Computed values

NiPt, (110) slab, parent-cubic {100} orientation, thickness of about 12 Å, with replacement of the outermost platinum by iron by PBEsol => density of electronic states g(E) within roughly 0.2 eV on either side of the Fermi level 1.309 states/eV per atom, spin polarisation near the Fermi level -63.08 %, maximum atom-resolved spin moment 3.167 Bohr magnetons
ordered Ge₀.₂₅Si₀.₇₅O₂(001) surface (space group Immm), 9.2 Å slab by HSE06@PBE => E_vac − E_VBM 8.86 eV
ordered K₀.₅Na₀.₅Li₃PbO₄ (space group P1) by LDA => electron effective mass m* 0.42 m_e
SiGeN₂O (space group Cc) by WC => electron effective mass m* 0.43 m_e
NbWTe₄ (space group P6̄m2), Nb-site Sc, 1 in every 4 substituted by rev-vdW-DF2 => density of electronic states g(E) within roughly 0.4 eV on either side of the Fermi level 0.487 states/eV per atom
Al₃Ga₃P₂As₃Sb (space group Cm) by SCAN => electron effective mass m* 0.20 m_e
YRe2GeC (space group Cmcm) by MACE-MPA-0 (machine-learned potential) => incompressibility 162 GPa
WMoN(100) surface (space group I4̄m2), 6.3 Å slab by PBE => density of electronic states g(E) within roughly 0.2 eV on either side of the Fermi level 0.607 states/eV per atom
ZrP₂S₆ (space group P4₂/m) by PBE => average volume per atom 25.3 Å³/atom
YScInN3 (space group I4mm), (110) surface, 9.5 Å film by revTPSS (remark: doubtful: it includes the strain energy of another functional's geometry) => surface energy per unit area 1.00 J/m^2
Hf4ZrTi2IrSi8 (space group Pm) by PET-OMat-S (machine-learned potential) => incompressibility 151 GPa
2H-SiC (space group P63mc), (10-10) surface, 10.6 Å film, hydrogen-capped by LDA => excess energy per unit surface area vs. the bulk and free H₂ molecules -0.105 J/m^2